Calculated properties

Q: What does r2SCAN on r2SCAN+rVV10 geometries give for one N2 molecule in amorphous LaAlO3 (at one cell's lowest site, centred 1.9 Å from the nearest atom of the undisturbed glass, closest contact N to O 2.63 Å) (remark: not checked against measurements; a learned potential made the glass; bonds of the glass change)?
A: The dissolution energy (referenced to the free gas, negative if favorable) is 0.93 eV.

Task: estimate the PBE0-D3(BJ) on r2SCAN+rVV10 geometries result for the reaction Ga-O + HBr → Ga-Br + H-O of one molecule with one Ga-O bond in InGaZnO4 glass (at one 1.84 Å bond picked as typical, with the attacked Ga bonded to 4 O, and the leaving O to 2 Ga and 1 Zn at angles of 115° and 122° to the bond) (remark: a learned potential made the glass).
Answer: calculated E_g(Γ) before the molecule arrives 3.34 eV

Q: What does PBEsol on HSE06 geometries give for silicon-site cobalt in sinoite (disilicon dinitride oxide) (charge +1, spin 3, about C1 symmetry, nucleus: Si with 1 O at 1.63 Å and 3 N at 1.71 Å, 3.18 Å from the atom with the most spin) (remark: not a gapped ground state in this method; the isotropic part lacks core polarization)?
A: The ²⁹Si Fermi contact term is -3.55 MHz and the anisotropic HF interaction constant b for ²⁹Si (defined by A∥ = a + 2b) is -0.76 MHz.

Task: estimate the r2SCAN on HSE06 geometries result for N on O's site next to Sn on Ga's site in beta-Ga2O3 in C2/m (charge +1, spin 1/2, on the Ga site with 6 O at a mean 2.00 Å and the O site with 3 Ga at a mean 1.87 Å, about Cs symmetry, nucleus: O with 3 Ga at 1.84 to 1.97 Å, 2.91 Å from the atom with the most spin).
Answer: ¹⁷O NQCC 5.73 MHz and Voronoi atomic spin population ρ 0.035 electrons

Q: What does HSE06 (relaxed in HSE06) give for O interstitial in amorphous Ga-Zn-O (Ga:Zn = 1:2) (remark: a learned potential made the glass; not checked against measurements, and a related check on crystals missed)?
A: The standard deviation over sites of the effective correlation energy U is 0.45 eV.

Q: What does r2SCAN+rVV10 on r2SCAN geometries give for the recoil ejection of O from the surface of initially clean Cu(111) with 9.1 O atoms added per nm² (kick along the outward normal to the O atom, which has 3 O-Cu bonds to the surface and is outermost, 0.66 nm² cell at 0 K) (remark: the same calculation in r2SCAN missed its lab check on differences between elements' cohesive energies)?
A: The neutral O removal energy at frozen geometry is 6.45 eV.

Task: estimate the PBEsol on r2SCAN geometries result for the hafnium interstitial in tantalum nitride Ta4N5 in I4/m (remark: not checked against measurements; it pushes an atom of Ta off its site).
Answer: solution energy of Hf relative to bulk Hf -1.00 eV

Q: What does PBEsol ΔSCF on r2SCAN+rVV10 geometries give for an F atom (bonded to C; F-C 1.36 Å; one of 4 alike) of intact adsorbed hexafluorobutadiene on OH-terminated m-HfO2(-111) (terminal OH: 2.3 nm⁻², bridging OH: 2.3 nm⁻²) (coverage 0.76 per nm²) (remark: not checked against measurements; a bond of the surface opens)?
A: The F 1s CLS relative to gas-phase C4F6 (F bonded to C, averaged over 4 atoms) is -2.59 eV.

Q: What does HISS give for vacant N site near the boundary between SiO2 and GaN(1-100) (6.2 Å into the GaN from interface 1, total charge +1, reaction: the N vacancy + H2 → 2 H on its cations) (remark: one path at one site in one model; not checked against measurements)?
A: The activation energy of the reverse reaction is 2.15 eV.

Task: estimate the LC-ωPBE-D3(BJ)/SMD//B3LYP-D4 result for neutral-water hydrolysis of the Si-N bond of Si(NH2)2-NH in the Si(NH2)2NH(SiH2NH)3 ring (a silicon nitride cluster) (3 further explicit waters, in pure water, associative path) (remark: this method missed its lab check; the change with temperature is unreliable; ωB97M-V's Si-N barriers are far below those from measured etch rates).
Answer: log10 of the reaction rate per bond in 1/s from the Eyring equation for pure water at 80 °C -0.3 and log10 of the reaction rate per bond in 1/s from the Eyring equation for pure water at 160 °C 0.4

Q: What does TASK on r2SCAN+rVV10 geometries give for a shorted capacitor of polar (Pca21) Hf0.5Zr0.5O2 (001) between Ti-ended TiN(111) electrodes (8 cation planes thick, ordered alloy, rock-salt TiN strained to fit the film, single domain, polarization counted from cubic fluorite, with Al in place of all the outermost cations and 1/2 O removed for each outermost cation at its top interface, polarized toward the top interface) (remark: the same calculation in HSE06 missed its lab check; an interface reacted)?
A: The E_C − E_F at the interface that the polarisation points away from is 1.11 eV, the φ_Bn at the interface where P points from the film into the electrode is 0.66 eV, the hole barrier height for polarization directed away from the interface is 4.21 eV and the hole injection barrier at the electrode to which the polarization points is 4.67 eV.

Task: estimate the r2SCAN result for a Zn atom (bonded to 4 O; 3.72 Å from the defect) at interstitial H (charge -1; as H on metal; nearest metals Zn at 1.7 Å, In at 2.0 Å, Zn at 2.8 Å, In at 3.3 Å and Zn at 3.4 Å) in amorphous In-Ga-Zn oxide (In:Ga:Zn = 1:1:4) (remark: such values missed their lab check; a learned potential made the glass; usually not the lowest form at this charge).
Answer: electric quadrupole interaction constant C_Q(⁶⁷Zn) 47.3 MHz and quadrupolar asymmetry parameter η_Q 0.33

Task: estimate the r2SCAN result for the bcc W Σ9 (114)[1-10] symmetrical tilt grain boundary containing Ni (substituting for W, 4.69 solute atoms per nm²).
Answer: shortest Ni-W contact 2.42 Å, Bader charge q_B of the Ni impurity -0.68 e and normal expansion relative to the clean grain boundary -0.38 Å

Q: What does RPBE give for the interstitial O atom diffusing along the (131) twin boundary of C54-structure TiSi2 (with a the shortest axis and c the longest) (remark: not checked against measurements)?
A: The migration barrier along [10-1] is 1.31 eV, the in-plane diffusion barrier normal to [10-1] is 1.33 eV, the excess migration barrier over bulk for the easiest direction is 0.96 eV and the migration barrier in the easiest direction minus the bulk's, plus the segregation energy is -0.11 eV.

Task: estimate the r2SCAN result for an In atom (bonded to 6 O; 3.81 Å from the defect) at an O vacancy (charge 0; the missing O was bonded to 2 In and 1 Ga; nearest metals In at 1.7 Å, In at 1.9 Å, Ga at 2.6 Å, Ga at 3.1 Å and Ga at 3.4 Å) in amorphous In-Ga-Zn oxide (In:Ga:Zn = 3:2:1) (remark: not checked against measurements; a learned potential made the glass; with the core hole its sign may differ).
Answer: In 1s XPS binding energy shift (initial-state approximation) referenced to the mean of all In sites in the defect-free film 0.03 eV and initial-state contribution to the In 1s binding energy shift, referenced to the same atom with no defect present -0.02 eV

Q: What does DD-RSH-CAM give for zinc-site titanium in magnesium zinc selenide MgZnSe2 in P-4m2 (an ordered alloy) (remark: less sure for a partly filled d or f shell; this method missed its lab check)?
A: The (+/2+) CTL above the VBM is 0.48 eV, the (+/2+) CTL below the CBM is 3.27 eV, the (0/+) CTL above the VBM is 1.94 eV and the (0/+) CTL below the CBM is 1.81 eV.

Q: What does binary-encounter-Bethe (BEB) theory on G0W0 levels//ωB97X-D3(BJ) give for gaseous Ti(OEt)2 (name: diethoxotitanium) (remark: not checked against measurements)?
A: The total electron impact ionisation cross-section at 8 eV is 0.215 Å², the total electron impact ionisation cross-section at 10 eV is 0.579 Å², the total electron impact ionisation cross-section at 12 eV is 1.51 Å², the total electron impact ionisation cross-section at 15 eV is 3.48 Å², the total electron impact ionisation cross-section at 20 eV is 7.70 Å² and the total electron impact ionisation cross-section at 30 eV is 13.8 Å².

Task: estimate the r2SCAN result for lanthanum-site aluminum complexed with oxygen-site nitrogen in hexagonal lanthana (charge +4, at a 4-fold site of O, C1 symmetry, local vibrational mode: the 6th highest of 6).
Answer: normalized kinetic energy distribution (KED) weight in the mode for a neighboring O atom 1.37 Å away from the defect's N 0.42, normalized kinetic energy distribution (KED) weight in the mode for a neighboring O atom 1.34 Å away from the defect's N 0.36, KE(defect N)/KE(mode) 0.12, normalized kinetic energy distribution (KED) weight in the mode for a neighboring O atom 1.77 Å away from the defect's Al 0.05 and KE(defect Al)/KE(mode) 0.02

Q: What does rev-vdW-DF2 give for the decomposition of Al(C2H5)3* to Al(C2H5)2* + C2H5* on hfac-covered Al-terminated θ-CuAl2(001) at 1.1 hfac/nm² (1.83 nm² cell, hfac: hexafluoroacetylacetonate) (remark: this method missed its lab check on clean surfaces' barriers; the surface itself rearranges; the clean surface's cell may differ in width)?
A: The TS energy shift, covered minus clean surface, gas-referenced is -0.11 eV.

Q: What does r2SCAN+rVV10 give for the reaction P=O + HCl → P(Cl)-OH of one molecule with one P=O bond in borophosphosilicate glass (BPSG) with 3 B and 2 P atoms per 14 Si atoms (Si28B6P4O75 cell) (at one 1.45 Å bond picked for a low transition state, with the attacked P bonded to 4 O, and the double bond's O to 1 P) (remark: this method missed its lab check on reaction energies; the glass is a bond-switching model)?
A: The energy change on reaction, starting from the free gas and the gas-free glass (negative when favoured) is 0.29 eV.

Q: What does HSE06 give for a carbon-on-silicon antisite complexed with a carbon-on-silicon antisite in 3C-silicon carbide in F-43m (3C polytype, charge +1, spin 1/2, about Cs symmetry, nucleus: Si with 4 C at 1.88 to 1.92 Å, 4.3 Å from the atom with the most spin) (remark: the isotropic part lacks core polarization)?
A: The smallest-magnitude principal value of the ²⁹Si hyperfine tensor is -10.9 MHz, the ²⁹Si hyperfine parameter A_2 (principal values ordered by magnitude) is -11.2 MHz and the silicon-29 hyperfine interaction along the principal axis of strongest coupling is -17.1 MHz.

Task: estimate the LDA result for rock salt GaN with Zn on 4.17% of the cation sites and Sn on 4.17% of the cation sites (stress-free, one quasi-random Ga44Zn2Sn2N48 cell) (remark: the same calculation in r2SCAN+rVV10 missed its lab check).
Answer: energy relative to the wurtzite phase 839.4 meV per formula unit

Q: What does HSE06 on r2SCAN geometries give for an isolated Ir atom dissolved in a-SiO2 (OH:Si = 1:6) (charge 0, mean over cells) (remark: not checked against measurements; the glass is a bond-switching model; a lower path may be missing)?
A: The E_m for migration 10 Å away from the lowest-energy site is 2.51 eV.

Task: estimate the r2SCAN result for an O atom (bonded to 1 In and 2 Ga; 2.78 Å from the defect) at an O vacancy holding two H (charge +2; as one H on metal and a hydroxyl; the missing O was bonded to 1 In, 1 Ga and 2 Zn; nearest metals Zn at 1.9 Å, Zn at 2.0 Å, Ga at 2.2 Å, In at 2.4 Å and Ga at 3.5 Å) in amorphous In-Ga-Zn oxide (In:Ga:Zn = 1:4:1) (remark: not checked against measurements; a learned potential made the glass; the structure isn't a minimum in HSE06; without the cell's charged background, about 0.2 eV higher per unit of positive charge; with the core hole its sign may differ).
Answer: O 1s XPS binding energy shift (initial-state approximation) referenced to the mean of all O sites in the defect-free film 0.58 eV and initial-state contribution to the O 1s binding energy shift, referenced to the same atom with no defect present 0.00 eV

Task: estimate the HSE06 on r2SCAN geometries result for an O atom (bonded to 3 Ga; 2.09 Å from the defect) at interstitial H (charge -1; as a hydroxyl; nearest metals Ga at 2.3 Å, Ga at 2.7 Å, Ga at 2.7 Å, Ga at 2.7 Å and In at 2.8 Å) in In-Ga-O in the amorphous phase (In:Ga at. ratio 1:5) (remark: such values missed their lab check; a learned potential made the glass; metals trap two of the electrons, and in HSE06 such forms are almost never as stable as charge +1; includes a lasting rearrangement of the glass).
Answer: ¹⁷O NMR quadrupolar coupling parameter C_Q 5.19 MHz

Q: What does LAK on r2SCAN geometries give for an O atom (bonded to 4 In; 3.74 Å from the defect) at an O vacancy (charge 0; the missing O was bonded to 3 In; nearest metals In at 1.6 Å, In at 2.2 Å, In at 2.6 Å, In at 2.8 Å and Ga at 3.0 Å) in amorphous In-Ga oxide (In:Ga = 3:1) (remark: such values missed their lab check; a learned potential made the glass)?
A: The ¹⁷O NMR quadrupolar coupling parameter C_Q is 2.26 MHz.

Q: What does PBEsol + defect scattering theory give for the rearranged defect that began as N on Pt's site in Pt2Si in I4/mmm (remark: not checked against measurements; a host atom left its site as it relaxed)?
A: The Δρ_0,avg/c in the dilute limit is 19.7 μΩ cm per at.%.

Q: What does r2SCAN+rVV10 give for the band of the C-C stretch of CH2 bonded to C and Si (mixed with the C-C stretch of CH3 bonded to C; rock of CH3 bonded to C; the lower in wavenumber of 2 such; one mode per cell) at the reacting site after the step Si-H* + Si(nPr)Cl3 → Si-Si(nPr)Cl2* + HCl on (2×1)-reconstructed Si(100) surface with each dimer atom capped by a single H (1.2 nm² cell) (remark: not checked against measurements; the product may have lower forms)?
A: The absolute IR intensity A per cell (E-field perpendicular to the surface) is 0.4 km/mol.

Task: estimate the PBEsol on r2SCAN geometries result for bismuth diffusion via vacancies in tungsten disilicide in I4/mmm (on Si's site, paired with a vacancy of Si) (remark: the same calculation in r2SCAN missed its lab check; may not be converged with the cell's size).
Answer: extrinsic diffusion activation energy (fixed vacancy concentration) -0.09 eV

Task: estimate the optB88-vdW//rev-vdW-DF2 result for the reaction of adsorbed Al(CH3)2Cl with adsorbed CuCl to form adsorbed Al(CH3)2Cl2 and an adsorbed copper atom on Al/Cu-terminated η2-CuAl(001), with cell axes ordered b < c < a (remark: this method puts whole depositions too far uphill).
Answer: ΔE of reaction with adsorbates at infinite separation 0.27 eV

Task: estimate the HSE06 result for an O vacancy near the interface of amorphous ZrO2 on amorphous Al2O3 (3.2 Å into the amorphous ZrO2 from interface 1, at a site bonded to 3 Zr) (remark: one site in one model; a metastable level; the glass itself may hold the carrier; a lower structure may be missing; this method missed its lab check; includes rebonding).
Answer: vertical transition level relative to the a-ZrO2 valence band maximum, q = +1 → +2 3.15 eV, lattice relaxation energy following the vertical +1 → +2 transition 1.30 eV and total mass-weighted displacement, +2/+1 4.3 amu^½ Å

Q: What does G0W0@ωB97X-D3(BJ)//ωB97X-D3(BJ) give for gaseous CpH (name: cyclopentadiene)?
A: The negative of the energy of occupied level 1 relative to vacuum, counted from the highest, degenerate levels grouped is 8.6 eV, the negative of the energy of occupied level 2 relative to vacuum, counted from the highest, degenerate levels grouped is 11.0 eV, the negative of the energy of occupied level 3 relative to vacuum, counted from the highest, degenerate levels grouped is 12.7 eV, the negative of the energy of occupied level 4 relative to vacuum, counted from the highest, degenerate levels grouped is 13.2 eV, the negative of the energy of occupied level 5 relative to vacuum, counted from the highest, degenerate levels grouped is 14.0 eV and the negative of the energy of occupied level 6 relative to vacuum, counted from the highest, degenerate levels grouped is 15.1 eV.